K2NiF4-type Ba<sub>2</sub>ZrO<sub>4</sub>; r2SCAN+rVV10; lowest optical vibration 86 cm⁻¹; highest vibration at Γ, with the longitudinal shift 658 cm⁻¹; total width of the hyperbolic ranges 322 cm⁻¹
InSiTe<sub>3</sub> [R-3]; r2SCAN+rVV10; lowest optical vibration 41 cm⁻¹; highest vibration at Γ, with the longitudinal shift 485 cm⁻¹
thallium gallium vanadium selenide TlGa<sub>2</sub>VSe<sub>6</sub> [P1]; r2SCAN+rVV10; lowest optical vibration 20 cm⁻¹; highest vibration at Γ, with the longitudinal shift 393 cm⁻¹; frequency of Tl in step with its own copies 28 cm⁻¹